When α-Ta2C (space group P-3m1) is calculated with SG4, the near-Fermi-level density of states (DOS, window half-width ≈ 0.2 eV) is 0.234 states/eV per atom, the Fermi velocity averaged over the Fermi surface is 4.529 10⁵ m/s, the direction-averaged Drude plasma frequency is 3.591 eV, the ħω_p,ab is 3.453 eV, the Drude plasma energy ħω_p along the c axis is 3.854 eV and the directionally averaged resistivity–mean free path product is 22.87 10⁻¹⁶ Ω m².